Calculated properties

formula & space group & case & theory & remark & result \\
\hline
AuInS & P21/c & In on Au's site & r2SCAN with HSE06 band edges & - & (2+/+) level relative to the valence band maximum 0.93 eV; (2+/+) level's depth below the conduction band minimum 0.46 eV; (+/0) level relative to the valence band maximum 0.99 eV; (+/0) level's depth below the conduction band minimum 0.40 eV \\
MgHgO$_2$ & R$\bar{3}$m & lithium replacing mercury & r2SCAN with HSE06 band edges & further charges may be stable & (0/-) level relative to the valence band maximum 1.16 eV; (0/-) level's depth below the conduction band minimum 2.05 eV \\
chalcopyrite cadmium germanium arsenide & - & indium replacing cadmium & HSE06 & - & (+/0) level relative to the valence band maximum 0.52 eV; (+/0) level's depth below the conduction band minimum 0.00 eV \\
wurtzite AlN & P63mc & C on N's site next to S on N's site & HSE06 & at or just beyond a band edge in HSE06 & (0/-) level relative to the valence band maximum 5.70 eV; (0/-) level's depth below the conduction band minimum -0.10 eV \\
Tl$_3$BS$_3$ & P2$_1$/m & nitrogen replacing sulfur, site 2e at 0.33 0.25 0.57 & HSE06 & further charges may be stable & (+/-) level relative to the valence band maximum 0.70 eV; (+/-) level's depth below the conduction band minimum 1.06 eV \\
lithium hydride & Fm$\bar{3}$m & interstitial copper atom & r2SCAN with HSE06 band edges & - & (+/0) level relative to the valence band maximum 3.95 eV; (+/0) level's depth below the conduction band minimum 0.02 eV \\
HZO & Pc & aluminum replacing hafnium neighboring strontium replacing hafnium, an ordered alloy & PBE0 & the host may rearrange around Al_Hf–Sr_Hf(0); the host may rearrange around Al_Hf–Sr_Hf(-1) & (0/-) level relative to the valence band maximum 1.15 eV \\
BaAl$_4$S$_7$ & Pmn2$_1$ & aluminum vacancy, site 4b at 0.25 0.18 0.42 & r2SCAN with HSE06 band edges & - & (3+/2+) level relative to the valence band maximum 0.28 eV; (3+/2+) level's depth below the conduction band minimum 3.88 eV; (2+/+) level relative to the valence band maximum 0.69 eV; (2+/+) level's depth below the conduction band minimum 3.46 eV; (+/-) level relative to the valence band maximum 1.38 eV; (+/-) level's depth below the conduction band minimum 2.77 eV \\
Cu$_2$MgSiSe$_2$S$_2$ & Fmm2 & copper vacancy & HSE06 & - & (0/-) level relative to the valence band maximum 0.14 eV; (0/-) level's depth below the conduction band minimum 2.27 eV \\
strontium metavanadate & C2/m & oxygen vacancy, site 4i at 0.02 0 0.68 & DD-RSH-CAM & further charges may be stable; The perfect crystal gains by a distortion that a defect or a carrier set off in another calculation, so it is probably unstable at 0 K, and these numbers are for the undistorted form & (2+/+) level relative to the valence band maximum 1.90 eV; (2+/+) level's depth below the conduction band minimum 3.40 eV; (+/0) level relative to the valence band maximum 5.18 eV; (+/0) level's depth below the conduction band minimum 0.13 eV \\
MgZnS$_2$ & Pmc2$_1$ & neodymium replacing zinc & r2SCAN with HSE06 band edges & further charges may be stable; 4f levels left out & (+/0) level relative to the valence band maximum 3.41 eV; (+/0) level's depth below the conduction band minimum 0.47 eV \\
Zn2SnO4 & Cmmm & interstitial O & HSE06 & further charges may be stable & (0/2-) level relative to the valence band maximum 2.35 eV; (0/2-) level's depth below the conduction band minimum 0.13 eV \\
CsSb(PO$_4$)$_2$ & P$\bar{3}$ & cesium vacancy & HSE06 & further charges may be stable & (0/-) level relative to the valence band maximum 0.81 eV; (0/-) level's depth below the conduction band minimum 4.42 eV \\
Sc2S3 & C2/m & interstitial H & HSE06 & - & (+/0) level relative to the valence band maximum 1.90 eV; (+/0) level's depth below the conduction band minimum 0.01 eV \\
Cu$_2$CdGeTe$_2$S$_2$ & C2 & lithium replacing cadmium & r2SCAN with HSE06 band edges & - & (0/-) level relative to the valence band maximum 0.04 eV; (0/-) level's depth below the conduction band minimum 1.01 eV \\
karrooite (magnesium dititanate) & Cmcm & titanium vacancy & HSE06 & further charges may be stable & (2+/+) level relative to the valence band maximum 0.75 eV; (2+/+) level's depth below the conduction band minimum 3.73 eV; (+/0) level relative to the valence band maximum 1.29 eV; (+/0) level's depth below the conduction band minimum 3.19 eV; (0/-) level relative to the valence band maximum 1.72 eV; (0/-) level's depth below the conduction band minimum 2.76 eV \\